At the r2SCAN level, Sr2Ag3In4Al in P-4m2, no. 115 shows a strontium electric field gradient (Vzz) of 2.43 ×10²¹ V/m², a ηQ(Sr) of 0.32, a Sr quadrupolar coupling constant CQ (absolute value) of 17.9 MHz, a frequency of the uppermost Sr NQR line of 2.97 MHz, an aluminum electric field gradient (Vzz) of -0.99 ×10²¹ V/m² and a ηQ(Al) of 0.00.